Computed values

[r2SCAN] underdense amorphous InGaZnO4 of density 5.24 g/cm³, O atom (bonded to 2 In and 2 Zn; 3.77 Å from the defect) at interstitial H (charge -1; as H on metal; nearest metals Ga at 1.6 Å, Zn at 1.8 Å, Ga at 3.0 Å, Zn at 3.2 Å and Ga at 3.3 Å) (remark: such values missed their lab check; a learned potential made the glass; usually not the lowest form at this charge): C_Q (e²qQ/h) of ¹⁷O = 2.15 MHz, EFG asymmetry parameter η = 0.56